First-principles data

Q: What does r2SCAN meta-GGA give for Hf$_4$AgAuN$_2$ in Amm2?
A: The elastic constant (C11) is 342 GPa, the elastic constant (C12) is 108 GPa, the elastic constant (C13) is 135 GPa, the elastic constant (C22) is 336 GPa, the elastic constant (C23) is 83.9 GPa and the elastic constant (C33) is 291 GPa.

Q: What does r2SCAN meta-GGA give for Au$_6$ZnBi in P4/mmm (remark: elastically unstable)?
A: The elastic constant (C11) is 120 GPa, the elastic constant (C12) is 135 GPa, the elastic constant (C13) is 111 GPa, the elastic constant (C33) is 109 GPa, the elastic constant (C44) is -12.1 GPa and the elastic constant (C66) is 21.3 GPa.

Task: estimate the r2SCAN meta-GGA result for Ti$_2$Mn$_2$Fe$_2$GeSi in P-4m2.
Answer: elastic constant (C11) 229 GPa, elastic constant (C12) 31.5 GPa, elastic constant (C13) 120 GPa, elastic constant (C33) 143 GPa, elastic constant (C44) 100 GPa and elastic constant (C66) 12.6 GPa

Q: What does r2SCAN meta-GGA give for CrB-type nickel monoboride?
A: The elastic constant (C44) is 119 GPa, the elastic constant (C55) is 127 GPa and the elastic constant (C66) is 139 GPa.